formula	system	functional	remark	ΔE<sub>r</sub> (each adsorbed species calculated separately) [eV]
Ru(c-CH<sub>2</sub>CHCHCHCHCH)(C<sub>6</sub>H<sub>6</sub>)* → Ru(C<sub>6</sub>H<sub>6</sub>)* + c-CH<sub>2</sub>CHCHCHCHCH* on Ru(0001)	-	r2SCAN+rVV10//rev-vdW-DF2	this method puts whole depositions too far uphill	-0.43
reaction Mo(PhEt)2* → Mo(cyclo[C(CHCH3)CHCHCHCHCH])(PhEt)* + H* on Mo(110) precovered with 4.6 CN per nm²	1.75 nm² cell, PhEt: ethylbenzene	optB88-vdW//rev-vdW-DF2	this method puts whole depositions too far uphill	-0.36